Calculated properties

compound	space group	system	functional	remark	ω_max(Γ) [cm⁻¹]
OsCsF6	R-3m	+3.6% shear strain between [1-100] and [11-20]	HSE06	without LO-TO splitting	693